First-principles data

revPBE gives MgSnS2 (P4/mmm) a ΔEf of -0.7 eV atom⁻¹.
DFT-PBEsol gives MgFe2B2 (I4/mmm) (remark: not the ground state) a total magnetic moment per atom of 0.5 μB per atom.